{"formula": "RbBaBr3", "sg": "Pmmn", "xc": "DFT-PBEsol", "formation energy [eV per atom]": -2.15}